compound  space group  functional  remark  result
Cu1 In1 Mg2 S4  Pmn2<sub>1</sub>  HSE06  -  calculated bandgap 2.43 eV
Mn2 Nb1 S6  C2/m  r2SCAN+rVV10  -  interlayer sliding barrier 1.46 meV/Å²; sliding energy barrier (higher value if there are two interlayer gaps) 1.46 meV/Å²
Hf4 N4 Ti1  I4/m  r2SCAN+rVV10  the magnetic order is undecided  maximum local moment m<sub>max</sub> 0.14 μ_B; saturation magnetisation μ_0M_s 0.03 T; absolute spin polarisation at the Fermi level 24 %; FM stabilisation energy against the most favourable competing order 0.0 meV per magnetic atom
Na3 O6 Sb1 Sr2  Fddd  HSE06  -  calculated bandgap 4.03 eV